First-principles data

With LAK on r2SCAN geometries, we obtain for an O atom (bonded to 3 Ga at 1.84 to 1.98 Å) in non-crystalline In-Ga oxide of metal composition In:Ga = 1:1 (quenched sample no. 7, free of defects) (remark: such values missed their lab check; a learned potential made the glass) a ¹⁷O quadrupolar coupling constant C_Q of 4.29 MHz. With LAK on r2SCAN geometries, we obtain for an O atom (bonded to 3 Ga and 1 Zn; 2.89 Å from the defect) at an O vacancy (charge +2; the missing O was bonded to 1 In, 2 Ga and 1 Zn; nearest metals In at 2.4 Å, Ga at 2.5 Å, Zn at 2.7 Å, Ga at 2.8 Å and Zn at 3.2 Å) in amorphous In-Ga-Zn oxide (In:Ga:Zn = 1:4:1) (remark: such values missed their lab check; a learned potential made the glass; includes a lasting rearrangement of the glass) a ¹⁷O quadrupolar coupling constant C_Q of -3.04 MHz. Calculations on an O atom (bonded to 2 In and 1 Ga; 3.24 Å from the defect) at an O vacancy with one H 3.0 Å away (charge -1; as H on metal; the missing O was bonded to 1 Ga and 2 Zn; the metals nearest to the vacant site are Ga at 1.6 Å, Zn at 1.7 Å, Zn at 2.0 Å, Zn at 3.0 Å and Zn at 3.2 Å) in amorphous In-Ga-Zn oxide (In:Ga:Zn = 5:1:3) with LAK on r2SCAN geometries (remark: such values missed their lab check; a learned potential made the glass; it may ionize in a larger cell; metals trap two of the electrons, and in HSE06 such forms are almost never as stable as charge +1; the sign means little, as η is near 1) yield a ¹⁷O quadrupolar coupling constant C_Q of -4.28 MHz. Calculations on an O atom (bonded to 3 In and 1 Ga; 3.71 Å from the defect) at interstitial H (charge -1; as a hydroxyl; nearest metals In at 2.6 Å, In at 2.6 Å, In at 3.0 Å, In at 3.0 Å and Ga at 3.2 Å) in non-crystalline In-Ga oxide of metal composition In:Ga = 3:1 with r²SCAN (remark: such values missed their lab check; a learned potential made the glass; it may ionize in a larger cell; metals trap two of the electrons, and in HSE06 such forms are almost never as stable as charge +1; includes a lasting rearrangement of the glass) yield a ¹⁷O quadrupolar coupling constant C_Q of 1.45 MHz and a quadrupolar asymmetry parameter ηQ of 0.40. With LAK on r2SCAN geometries, we obtain for an O atom (bonded to 1 In and 2 Ga; 3.25 Å from the defect) at an O vacancy holding one H (charge +1; as H on metal; the missing O was bonded to 3 In and 1 Ga; nearest metals Ga at 1.9 Å, In at 2.1 Å, In at 2.3 Å, In at 2.7 Å and In at 3.6 Å) in non-crystalline In-Ga oxide of metal composition In:Ga = 1:2 (remark: such values missed their lab check; a learned potential made the glass) a ¹⁷O quadrupolar coupling constant C_Q of 4.26 MHz. With r²SCAN, we obtain for an O atom (of a hydroxyl; neighbours Zn at 2.04 Å (which has 4 O), Ga at 2.13 Å (6 O), In at 2.47 Å (5 O); H at 0.971 Å; 0.97 Å from the defect) at interstitial H (charge -1; as a hydroxyl; nearest metals Zn at 2.4 Å, Ga at 2.4 Å, In at 2.7 Å, Zn at 2.8 Å and Zn at 2.8 Å) in In-Ga-Zn oxide (amorphous, 1:3:2 metal atomic ratio) (remark: such values missed their lab check; a learned potential made the glass; metals trap two of the electrons, and in HSE06 such forms are almost never as stable as charge +1) a ¹⁷O quadrupolar coupling constant C_Q of -6.68 MHz and a quadrupolar asymmetry parameter ηQ of 0.48. Calculations on an O atom (bonded to 2 In and 2 Zn; 3.05 Å from the defect) at an O vacancy holding one H (charge +1; as H on metal; the missing O was bonded to 1 In and 2 Zn; nearest metals Zn at 1.8 Å, In at 2.1 Å, Zn at 2.4 Å, Zn at 3.4 Å and Zn at 3.5 Å) in non-crystalline In-Zn oxide of metal composition In:Zn = 1:1 with HSE06 on r2SCAN geometries (remark: such values missed their lab check; a learned potential made the glass; the structure isn't a minimum in HSE06) yield a ¹⁷O quadrupolar coupling constant C_Q of 1.67 MHz. Calculations on an O atom (bonded to 2 In and 2 Zn; 3.71 Å from the defect) at an O vacancy (charge +2; the missing O was bonded to 2 In and 2 Zn; nearest metals Zn at 1.7 Å, In at 2.2 Å, In at 2.3 Å, Zn at 2.9 Å and Zn at 3.2 Å) in non-crystalline In-Zn oxide of metal composition In:Zn = 1:2 with HSE06 on r2SCAN geometries (remark: such values missed their lab check; a learned potential made the glass) yield a ¹⁷O quadrupolar coupling constant C_Q of 1.79 MHz. Calculations on an O atom (bonded to 3 In and 1 Ga; 3.33 Å from the defect) at interstitial H (charge -1; as H on metal; nearest metals Ga at 1.7 Å, In at 1.9 Å, Ga at 3.0 Å, In at 3.2 Å and In at 3.4 Å) in amorphous In-Ga oxide (In:Ga = 2:1) with r²SCAN (remark: such values missed their lab check; a learned potential made the glass; the structure isn't a minimum in HSE06; usually not the lowest form at this charge) yield a ¹⁷O quadrupolar coupling constant C_Q of -1.92 MHz and a quadrupolar asymmetry parameter ηQ of 0.89. With HSE06 on r2SCAN geometries, we obtain for an O atom (bonded to 2 In and 1 Ga; 3.65 Å from the defect) at an O vacancy (charge 0; the missing O was bonded to 1 In and 2 Ga; nearest metals Ga at 1.6 Å, In at 1.9 Å, Ga at 2.4 Å, Zn at 2.8 Å and In at 3.6 Å) in In-Ga-Zn oxide (amorphous, 1:2:1 metal atomic ratio) (remark: such values missed their lab check; a learned potential made the glass) a ¹⁷O quadrupolar coupling constant C_Q of 5.78 MHz. With LAK on r2SCAN geometries, we obtain for an O atom (bonded to 4 In at 2.19 to 2.28 Å) in non-crystalline In-Zn oxide of metal composition In:Zn = 2:1 (quenched sample no. 6, free of defects) (remark: such values missed their lab check; a learned potential made the glass) a ¹⁷O quadrupolar coupling constant C_Q of 1.62 MHz. Calculations on an O atom (bonded to 1 In, 1 Ga and 1 Zn at 1.89 to 2.07 Å) in amorphous In-Ga-Zn oxide (In:Ga:Zn = 2:3:1) (defect-free, quenched sample 5) with r2SCAN with semicore states (remark: such values missed their lab check; a learned potential made the glass) yield a ¹⁷O quadrupolar coupling constant C_Q of 4.84 MHz. With LAK on r2SCAN geometries, we obtain for an O atom (bonded to 1 Ga and 3 Zn; 3.66 Å from the defect) at an O vacancy holding one H (charge +1; as H on metal; the missing O was bonded to 2 Ga and 1 Zn; nearest metals Ga at 1.7 Å, Zn at 2.0 Å, Ga at 2.9 Å, Zn at 3.1 Å and Ga at 3.4 Å) in non-crystalline Ga-Zn oxide of metal composition Ga:Zn = 1:5 (remark: such values missed their lab check; a learned potential made the glass) a ¹⁷O quadrupolar coupling constant C_Q of -2.66 MHz. Calculations on an O atom (bonded to 2 Ga and 1 Zn at 1.87 to 2.02 Å) (the lower in coupling of 2 such) in amorphous Ga-Zn oxide (Ga:Zn = 2:1) (defect-free, quenched sample 8) with r2SCAN with semicore states (remark: such values missed their lab check; a learned potential made the glass; the sign means little, as η is near 1) yield a ¹⁷O quadrupolar coupling constant C_Q of 3.31 MHz. Calculations on an O atom (bonded to 1 In and 1 Ga; to 2 In and 1 Ga without the defect; 1.68 Å from the defect) at interstitial H (charge +1; as a hydroxyl; nearest metals In at 2.5 Å, Zn at 2.5 Å, Zn at 2.8 Å, In at 2.9 Å and In at 3.0 Å) in amorphous In-Ga-Zn oxide (In:Ga:Zn = 3:2:1) with r²SCAN (remark: such values missed their lab check; a learned potential made the glass; the sign means little, as η is near 1) yield a ¹⁷O quadrupolar coupling constant C_Q of -3.62 MHz and a quadrupolar asymmetry parameter ηQ of 0.91. Calculations on an O atom (bonded to 3 In and 1 Zn; 3.25 Å from the defect) at an O vacancy with one H 3.9 Å away (charge -1; as H on metal; the missing O was bonded to 2 In and 1 Zn; the metals nearest to the vacant site are Ga at 1.1 Å, Zn at 1.8 Å, Zn at 2.0 Å, In at 3.3 Å and Zn at 3.4 Å) in In-Ga-Zn oxide (amorphous, 3:1:1 metal atomic ratio) with LAK on r2SCAN geometries (remark: such values missed their lab check; a learned potential made the glass; it may ionize in a larger cell; metals trap two of the electrons, and in HSE06 such forms are almost never as stable as charge +1; the sign means little, as η is near 1) yield a ¹⁷O quadrupolar coupling constant C_Q of -1.18 MHz. With LAK on r2SCAN geometries, we obtain for an O atom (bonded to 3 Ga at 1.84 to 1.90 Å) in non-crystalline In-Ga oxide of metal composition In:Ga = 1:5 (quenched sample no. 6, free of defects) (remark: such values missed their lab check; a learned potential made the glass) a ¹⁷O quadrupolar coupling constant C_Q of 5.52 MHz. Calculations on an O atom (bonded to 3 Ga; 2.77 Å from the defect) at interstitial H (charge -1; as a hydroxyl; nearest metals Ga at 2.4 Å, Ga at 2.6 Å, Ga at 3.0 Å, Ga at 3.4 Å and Ga at 3.4 Å) in amorphous-phase Ga₂O₃ with r²SCAN (remark: such values missed their lab check; a learned potential made the glass; metals trap two of the electrons; includes a lasting rearrangement of the glass) yield a ¹⁷O quadrupolar coupling constant C_Q of 4.93 MHz and a quadrupolar asymmetry parameter ηQ of 0.71. With r²SCAN, we obtain for an O atom (bonded to 2 In and 2 Zn; 3.68 Å from the defect) at an O vacancy holding one H (charge -1; as H on metal; the missing O was bonded to 2 In and 2 Zn; nearest metals Zn at 1.7 Å, In at 1.8 Å, Zn at 2.0 Å, In at 2.4 Å and In at 3.5 Å) in In-Ga-Zn oxide (amorphous, 2:1:3 metal atomic ratio) (remark: such values missed their lab check; a learned potential made the glass; it may ionize in a larger cell; metals trap two of the electrons, and in HSE06 such forms are almost never as stable as charge +1) a ¹⁷O quadrupolar coupling constant C_Q of -2.05 MHz and a quadrupolar asymmetry parameter ηQ of 0.70. Calculations on an O atom (bonded to 2 Ga and 1 Zn; 3.16 Å from the defect) at interstitial H (charge +1; as a hydroxyl; nearest metals Ga at 2.4 Å, Ga at 2.4 Å, Ga at 2.5 Å, Ga at 2.9 Å and Zn at 3.1 Å) in amorphous Ga-Zn oxide (Ga:Zn = 5:1) with r²SCAN (remark: such values missed their lab check; a learned potential made the glass) yield a ¹⁷O quadrupolar coupling constant C_Q of 5.36 MHz and a quadrupolar asymmetry parameter ηQ of 0.74. With LAK on r2SCAN geometries, we obtain for an O atom (bonded to 3 Ga; 2.66 Å from the defect) at an O vacancy with one H 2.4 Å away (charge -1; as H on metal; the missing O was bonded to 1 Ga and 2 Zn; the metals nearest to the vacant site are Ga at 1.4 Å, Zn at 1.6 Å, Zn at 1.7 Å, Ga at 3.3 Å and Ga at 3.4 Å) in non-crystalline Ga-Zn oxide of metal composition Ga:Zn = 1:1 (remark: such values missed their lab check; a learned potential made the glass; metals trap two of the electrons) a ¹⁷O quadrupolar coupling constant C_Q of 5.33 MHz. Calculations on an O atom (bonded to 1 Ga and 3 Zn; to 1 In, 1 Ga and 2 Zn without the defect; 3.51 Å from the defect) at interstitial H (charge -1; as a hydroxyl; nearest metals Zn at 2.3 Å, Zn at 2.7 Å, Zn at 2.7 Å, Ga at 2.8 Å and In at 2.8 Å) in In-Ga-Zn oxide (amorphous, 1:1:4 metal atomic ratio) with r²SCAN (remark: such values missed their lab check; a learned potential made the glass; metals trap two of the electrons, and in HSE06 such forms are almost never as stable as charge +1; includes a lasting rearrangement of the glass) yield a ¹⁷O quadrupolar coupling constant C_Q of -2.53 MHz and a quadrupolar asymmetry parameter ηQ of 0.86. With r²SCAN, we obtain for an O atom (bonded to 4 Zn; 3.81 Å from the defect) at interstitial H (charge -1; as a hydroxyl; nearest metals Zn at 2.3 Å, Zn at 2.3 Å, Zn at 2.6 Å, In at 2.6 Å and In at 2.6 Å) in amorphous In-Zn oxide (In:Zn = 1:5) (remark: such values missed their lab check; a learned potential made the glass; metals trap two of the electrons, and in HSE06 such forms are almost never as stable as charge +1; the sign means little, as η is near 1) a ¹⁷O quadrupolar coupling constant C_Q of -2.18 MHz and a quadrupolar asymmetry parameter ηQ of 0.92. Calculations on an O atom (bonded to 4 Zn; 2.91 Å from the defect) at interstitial H (charge -1; as a hydroxyl; nearest metals Zn at 2.5 Å, In at 2.5 Å, Zn at 2.6 Å, In at 2.7 Å and Zn at 2.7 Å) in non-crystalline In-Zn oxide of metal composition In:Zn = 1:3 with HSE06 on r2SCAN geometries (remark: such values missed their lab check; a learned potential made the glass; it may ionize in a larger cell; metals trap two of the electrons, and in HSE06 such forms are almost never as stable as charge +1) yield a ¹⁷O quadrupolar coupling constant C_Q of 2.87 MHz. With LAK on r2SCAN geometries, we obtain for an O atom (bonded to 4 In; 2.91 Å from the defect) at interstitial H (charge -1; as H on metal; nearest metals In at 1.7 Å, In at 3.1 Å, In at 3.1 Å, In at 3.2 Å and In at 3.5 Å) in amorphous In2O3 (remark: such values missed their lab check; a learned potential made the glass; usually not the lowest form at this charge; includes a lasting rearrangement of the glass; the sign means little, as η is near 1) a ¹⁷O quadrupolar coupling constant C_Q of -1.94 MHz. Calculations on an O atom (neighbours In at 2.09 Å (which has 4 O), In at 2.11 Å (6 O), In at 2.14 Å (5 O); 2.74 Å from the defect) at interstitial H (charge -1; as H on metal; nearest metals In at 1.7 Å, In at 2.0 Å, In at 3.1 Å, In at 3.5 Å and Ga at 3.7 Å) in In-Ga-Zn oxide (amorphous, 10:1:1 metal atomic ratio) with LAK on r2SCAN geometries (remark: such values missed their lab check; a learned potential made the glass; usually not the lowest form at this charge) yield a ¹⁷O quadrupolar coupling constant C_Q of 3.39 MHz and a quadrupolar asymmetry parameter ηQ of 0.50. With LAK on r2SCAN geometries, we obtain for an O atom (bonded to 1 In and 3 Ga at 1.85 to 2.54 Å) in In-Ga-Zn oxide (amorphous, 4:1:1 metal atomic ratio) (quenched sample no. 7, free of defects) (remark: such values missed their lab check; a learned potential made the glass; the sign means little, as η is near 1) a ¹⁷O quadrupolar coupling constant C_Q of -3.11 MHz. With HSE06 on r2SCAN geometries, we obtain for an O atom (bonded to 3 In and 1 Zn; 3.69 Å from the defect) at interstitial H (charge +1; as a hydroxyl; nearest metals In at 2.6 Å, In at 2.7 Å, Ga at 2.7 Å, In at 2.8 Å and In at 3.0 Å) in In-Ga-Zn oxide (amorphous, 2:1:2 metal atomic ratio) (remark: such values missed their lab check; a learned potential made the glass) a ¹⁷O quadrupolar coupling constant C_Q of -3.64 MHz.